Simulation summary

[ωB97M-V/SMD//B3LYP-D4 with 12 explicit outer waters plus a DLPNO-CCSD(T) correction found without them] aqueous complexation reaction [In(H2O)6]³⁺ + C6H5O⁻ = [In(C6H5O)(H2O)5]²⁺ + H2O, ligand, in any protonation state: phenolate (remark: the same calculation in ωB97M-V/SMD missed its lab check; the method's mean absolute error on like measurements is 2.3 log units): log K for binding at 25 °C = 7.7
[PBEsol on rescaled r²SCAN geometries] NiSi2 (space group Fm-3m), free-standing 0.62 nm thick (111) film, 6 atomic layers, both faces Si-terminated and cut 0.78 Å above the next Ni layer, with 8 H atoms/nm² adsorbed in an ordered layer on the top face, 300 K, current along [10-1] (remark: not checked against measurements): width-normalized ballistic conductance at ΔEF = -0.2 eV = 6.39 G₀/nm, width-normalized ballistic conductance at ΔEF = -0.1 eV = 6.09 G₀/nm, width-normalized ballistic conductance at ΔEF = +0.1 eV = 3.57 G₀/nm, width-normalized ballistic conductance at ΔEF = +0.2 eV = 3.09 G₀/nm
[DFT (PBEsol)] indium cluster (n = 2) on a bare TiN(111) substrate with an titanium-terminated surface, energetically preferred flat adsorption geometry (remark: the slab's magnetism may be an artefact): smallest In-In separation within the cluster = 2.98 Å, closest contact with a surface Ti atom = 2.83 Å, sum of the Bader charges of the cluster atoms = -0.86 e, μ_spin(cluster), Hirshfeld = 0.0 μB, adhesion energy of the cluster to the support, without cluster relaxation energy (positive = attractive) = 5.34 eV
[PBE0-D3(BJ)//ωB97X-D3(BJ)] cleavage of the TiHF–H bond in gas-phase TiH2F (remark: not checked against measurements): bond strength (BDE, 0 K) = 2.55 eV
[PBE0-D3(BJ)] gaseous PtI2 (remark: spin-orbit coupling is treated only roughly): dipole moment = 0.00 D, HOMO level = -7.64 eV, calculated HOMO-LUMO separation = 2.73 eV, zero-point energy (ZPE) = 3.0 kJ/mol, S° at T = 298 K = 319 J/(mol K), strongest IR band position (harmonic) = 253 cm^-1
[ωB97M-V//ωB97X-D3(BJ)] gas-phase dissociation Si(OtBu)3⁺ → Si(OtBu)2 + OtBu⁺ (rearranged) (remark: not checked against measurements): dissociation energy at 0 K = 3.41 eV
[RPBE] threefold-coordinated Ge atom with one dangling bond and three Ge neighbours, near the interface between GeO2 and Ge(001), 0.9 Å into the Ge from interface 1, total charge 0, reaction: Ge-H + HF → Ge-F + H2 (remark: one path at one site in one model; not checked against measurements): initial state (IS) energy with the noninteracting neutral passivated defect and HF gas molecule as the reference = 0.32 eV, ΔETS relative to a lone neutral passivated DB and HF gas = 1.89 eV, energy of the reaction end point, taking the isolated charge-neutral passivated site plus HF(g) as zero = 0.53 eV, energy of the separated products relative to the separated reactants = 0.18 eV
[transition-state theory on RPBE with r²SCAN+rVV10's prefactor] single Ru atom adsorbed on the Cu(111) surface at 1/4 ML I coverage (remark: not checked against measurements; the adatom is metastable, as it's lower once it enters or rearranges the surface; functionals disagree on its spin; the added element's arrangement is assumed; only a scale, as the barrier is under 3 kT): single-path hopping rate in the most favorable direction at 250 °C = 3.8e+11 s⁻¹, single-path hopping rate in the most favorable direction at 400 °C = 6.2e+11 s⁻¹
[HSE06 ΔSCF on r²SCAN geometries] amorphous In-Zn oxide (In:Zn = 1:3), O atom (neighbours Zn at 1.97 Å (which has 5 O), Zn at 1.98 Å (4 O), Zn at 2.02 Å (5 O), In at 2.21 Å (6 O)), defect-free, quenched sample 1 (remark: not checked against measurements; a learned potential made the glass): O 1s core-level binding energy shift relative to the O average in the defect-free film = -0.34 eV
[HSE06 on r²SCAN geometries] amorphous phase of In-Ga-Zn-O with 5:1:6 cation stoichiometry, O atom (bonded to 4 In; to 3 In without the defect; 3.47 Å from the defect) at an O vacancy holding one H (charge -1; as H on metal; the missing O was bonded to 2 In and 2 Zn; nearest metals Zn at 1.8 Å, In at 2.0 Å, Zn at 2.3 Å, In at 2.7 Å and In at 3.7 Å) (remark: such values missed their lab check; a learned potential made the glass; it may ionize in a larger cell; metals trap two of the electrons, and in HSE06 such forms are almost never as stable as charge +1): oxygen-17 quadrupolar coupling C_Q = 2.94 MHz
[ωB97M-V//ωB97X-D3(BJ)] gaseous TaF3Cl2, name: dichlorotrifluorotantalum: Ta(5d) character of the attached electron's orbital at the anion's equilibrium geometry = 68 %, Cl(3p) character of the attached electron's orbital at the anion's equilibrium geometry = 15 %, F(2p) character of the attached electron's orbital at the anion's equilibrium geometry = 8 %, fraction of the relaxed anion's excess-electron orbital outside the occupied free-atom shells = 9 %, rms radius of the anion orbital holding the extra electron after geometry relaxation = 1.6 Å
[r²SCAN+rVV10] antipolar orthorhombic (Pbca) ZrO2 with Si on 12.5% of the cation sites, with the dopants clustered on neighbouring sites, Zr28Si4O64 supercell, cell shape and volume relaxed to zero stress: effective coordination number of Si = 4.9, average length of bonds to Si = 1.744 Å, effective coordination number of Zr = 6.6, average length of bonds to Zr = 2.143 Å, effective coordination number of O = 2.9, average length of bonds to O = 2.050 Å
[ωB97M-V/SMD//B3LYP-D4 with no outer waters] complexation equilibrium [Co(HO2)(H2O)5]⁺ + HO2⁻ ⇄ [Co(HO2)2(H2O)3] + 2 H2O in water, ligand, in any protonation state: peroxide (remark: this method missed its lab check; the method's mean absolute error on like measurements is 8.1 log units): log K for binding at 25 °C = 9.5, standard-state reaction Gibbs free energy (25 °C) = -54.5 kJ/mol
[LAK on r²SCAN geometries] amorphous In-Ga-Zn oxide (In:Ga:Zn = 2:1:1), O atom (bonded to 3 In and 1 Zn; 3.67 Å from the defect) at interstitial H (charge +1; as a hydroxyl; nearest metals Zn at 2.5 Å, Ga at 2.5 Å, In at 2.6 Å, Ga at 2.7 Å and In at 2.8 Å) (remark: such values missed their lab check; a learned potential made the glass): oxygen-17 quadrupolar coupling C_Q = -1.61 MHz
[HSE06 hybrid DFT] wurtzite cadmium selenide, substitutional gallium impurity at the cadmium site (remark: this method missed its lab check): upper limit of the stable charge-state range = 1 e, lowest stable charge state q = 0.00 e
[transition-state theory on rev-vdW-DF2//r²SCAN+rVV10] a-SiO2 (4.1 OH/nm²), reaction O-H* + MoO2Cl2 → O-MoO2Cl* + HCl at a full inhibitor layer of 1,2,4-triazole (bound by triazole + OH* → C2H2N3* + H2O; 3.4 per nm²), cell footprint 1.45 nm², gas pressure set to 10 Pa (remark: not checked against measurements; one patch of a glass that a learned potential made; the slab has a lower form; with estimated vibrations): log10(r_net / s⁻¹) per site at 250 °C, competing reactions neglected = -16.2, log10(r_net / s⁻¹) per site at 400 °C, competing reactions neglected = -12.7, log10(r_net / s⁻¹) per site at 550 °C, competing reactions neglected = -10.4